We ran r2SCAN meta-GGA on a Co_{B} center in zinc blende boron nitride (neutral, 2 unpaired electrons) (remark: rough, as its electronic state depends on the k-points; the force constants are rough) and found that its Co self-force constant along the softest principal axis is 24.3 eV/Å², its on-site force constant of Co along the intermediate principal axis is 38.9 eV/Å² and its on-site spring constant k_max of cobalt in the direction of greatest stiffness is 39.0 eV/Å².